Q: What does r2SCAN+rVV10 give for Cs3AcV2S8 (space group P-3m1, #164)?
A: The mean Bader effective charge Q_B of Cs is 0.84 e, the mean Bader effective charge Q_B of Ac is 2.08 e, the mean Bader effective charge Q_B of V is 1.64 e and the mean Bader effective charge Q_B of S is -0.98 e.

Q: What does r2SCAN+rVV10 give for TlBa6I5 (space group C2/m, #12)?
A: The mean Bader effective charge Q_B of Tl is -2.28 e, the mean Bader effective charge Q_B of Ba is 1.21 e and the mean Bader effective charge Q_B of I is -0.99 e.

Task: estimate the r2SCAN+rVV10 result for C17H10Br2F2N6 (space group P21/m).
Answer: mean Bader effective charge Q_B of C 0.21 e, mean Bader effective charge Q_B of H 0.10 e, mean Bader effective charge Q_B of N -0.51 e, mean Bader effective charge Q_B of Br -0.09 e and mean Bader effective charge Q_B of F -0.67 e

Task: estimate the r²SCAN result for Sc3InO (space group Pm-3m, #221).
Answer: mean Bader effective charge Q_B of Sc 1.34 e, mean Bader effective charge Q_B of In -2.39 e and mean Bader effective charge Q_B of O -1.62 e

Q: What does r²SCAN give for Fr2AmTe3O12 (space group R-3m, #166)?
A: The mean Bader effective charge Q_B of Fr is 0.92 e, the mean Bader effective charge Q_B of Am is 2.45 e, the mean Bader effective charge Q_B of Te is 3.49 e and the mean Bader effective charge Q_B of O is -1.23 e.

Q: What does r²SCAN give for Ca2PdZn3Al4 (space group P-4m2)?
A: The mean Bader effective charge Q_B of Ca is 1.38 e, the mean Bader effective charge Q_B of Pd is -1.90 e, the mean Bader effective charge Q_B of Zn is -1.42 e and the mean Bader effective charge Q_B of Al is 0.85 e.

Task: estimate the r²SCAN result for Nb10Sn7 (space group P-31m, #162).
Answer: mean Bader effective charge Q_B of Nb 0.64 e and mean Bader effective charge Q_B of Sn -0.92 e

Q: What does r²SCAN give for Ca2Ag6Sn (space group C2/m, #12)?
A: The mean Bader effective charge Q_B of Ca is 1.41 e, the mean Bader effective charge Q_B of Ag is -0.39 e and the mean Bader effective charge Q_B of Sn is -0.50 e.

Q: What does r2SCAN+U give for LaCr4Am3O12 (space group Pm)?
A: The mean Bader effective charge Q_B of La is 2.14 e, the mean Bader effective charge Q_B of Cr is 1.86 e, the mean Bader effective charge Q_B of Am is 2.08 e and the mean Bader effective charge Q_B of O is -1.32 e.

Task: estimate the r2SCAN+rVV10 result for Na2LaPuSe4 (space group P2/m, #10).
Answer: mean Bader effective charge Q_B of Na 0.86 e, mean Bader effective charge Q_B of La 1.83 e, mean Bader effective charge Q_B of Pu 1.74 e and mean Bader effective charge Q_B of Se -1.32 e

Task: estimate the r²SCAN result for ScTi2Ir9 (space group P4/mmm, #123).
Answer: mean Bader effective charge Q_B of Sc 1.64 e, mean Bader effective charge Q_B of Ti 1.64 e and mean Bader effective charge Q_B of Ir -0.55 e

Q: What does r²SCAN give for Th6AsSe2S3 (space group C2/m, #12)?
A: The mean Bader effective charge Q_B of Th is 1.73 e, the mean Bader effective charge Q_B of As is -1.89 e, the mean Bader effective charge Q_B of Se is -1.57 e and the mean Bader effective charge Q_B of S is -1.78 e.

Task: estimate the r²SCAN result for Ru2CuZn9 (space group P4/mmm, #123).
Answer: mean Bader effective charge Q_B of Ru -0.51 e, mean Bader effective charge Q_B of Cu -0.15 e and mean Bader effective charge Q_B of Zn 0.13 e

Q: What does r²SCAN give for Nb5VSb2 (space group P-4m2, #115)?
A: The mean Bader effective charge Q_B of Nb is 0.36 e, the mean Bader effective charge Q_B of V is 0.52 e and the mean Bader effective charge Q_B of Sb is -1.16 e.

Task: estimate the r²SCAN result for HfTiPd2Cu2In2 (space group P-4m2).
Answer: mean Bader effective charge Q_B of Hf 1.62 e, mean Bader effective charge Q_B of Ti 1.41 e, mean Bader effective charge Q_B of Pd -1.19 e, mean Bader effective charge Q_B of Cu -0.50 e and mean Bader effective charge Q_B of In 0.17 e

Q: What does r²SCAN give for BaIr2Ga2B (space group P4/mmm, #123)?
A: The mean Bader effective charge Q_B of Ba is 1.21 e, the mean Bader effective charge Q_B of Ir is -0.76 e, the mean Bader effective charge Q_B of Ga is 0.15 e and the mean Bader effective charge Q_B of B is 0.01 e.